Sc₃Ni₄ [R3̄] by r2SCAN → intensity reflection coefficient at 450 nm 52 %, intensity reflection coefficient at 550 nm 53 %, intensity reflection coefficient at 633 nm 56 %, intensity reflection coefficient at 650 nm 57 %
Ca₈Pt₂In [C2/m] by r2SCAN → intensity reflection coefficient at 450 nm 51 %, intensity reflection coefficient at 550 nm 56 %, intensity reflection coefficient at 633 nm 62 %, intensity reflection coefficient at 650 nm 63 %
HfNiZn [P6̄2m] by r2SCAN → intensity reflection coefficient at 450 nm 58 %, intensity reflection coefficient at 550 nm 57 %, intensity reflection coefficient at 633 nm 53 %, intensity reflection coefficient at 650 nm 51 %
TaMo₅ [Cmmm] by r2SCAN → intensity reflection coefficient at 450 nm 59 %, intensity reflection coefficient at 550 nm 58 %, intensity reflection coefficient at 633 nm 58 %, intensity reflection coefficient at 650 nm 59 %
V2RhPt [P4/mmm] by r2SCAN → intensity reflection coefficient at 450 nm 64 %, intensity reflection coefficient at 550 nm 64 %, intensity reflection coefficient at 633 nm 66 %, intensity reflection coefficient at 650 nm 65 %
Sc₄NbRh₅ [P4/mmm] by r2SCAN → intensity reflection coefficient at 450 nm 34 %, intensity reflection coefficient at 550 nm 47 %, intensity reflection coefficient at 633 nm 58 %, intensity reflection coefficient at 650 nm 59 %
Pd₉PtZn₂ [P4/mmm] by r2SCAN → intensity reflection coefficient at 450 nm 61 %, intensity reflection coefficient at 550 nm 67 %, intensity reflection coefficient at 633 nm 72 %, intensity reflection coefficient at 650 nm 72 %
Y8Pt3Se4S [R-3m] by r2SCAN → intensity reflection coefficient at 450 nm 24 %, intensity reflection coefficient at 550 nm 21 %, intensity reflection coefficient at 633 nm 23 %, intensity reflection coefficient at 650 nm 24 %
Hf3Zn3N [Fd-3m] by r2SCAN → intensity reflection coefficient at 450 nm 44 %, intensity reflection coefficient at 550 nm 49 %, intensity reflection coefficient at 633 nm 53 %, intensity reflection coefficient at 650 nm 53 %
TiFe₄Ga [F4̄3m] by r2SCAN → intensity reflection coefficient at 450 nm 56 %, intensity reflection coefficient at 550 nm 60 %, intensity reflection coefficient at 633 nm 57 %, intensity reflection coefficient at 650 nm 56 %
ordered Ba₀.₅Sr₀.₅In [P4/mmm] by r2SCAN → intensity reflection coefficient at 450 nm 58 %, intensity reflection coefficient at 550 nm 59 %, intensity reflection coefficient at 633 nm 55 %, intensity reflection coefficient at 650 nm 56 %
Y2NiAl3 [P63/mmc] by r2SCAN → intensity reflection coefficient at 450 nm 53 %, intensity reflection coefficient at 550 nm 52 %, intensity reflection coefficient at 633 nm 52 %, intensity reflection coefficient at 650 nm 52 %